Simulation summary

Q: What does rev-vdW-DF2 give for In2B2N3P (Pmm2) (at 2 GPa)?
A: The a-axis lattice constant is 3.126 angstrom, the unit-cell parameter b is 6.014 angstrom, the c lattice constant is 5.828 angstrom, the mass density is 4.914 g/cc, the mean distance to the closest neighbouring atom is 1.661 angstrom and the avg. 1NN shell distance (In site) is 2.087 angstrom.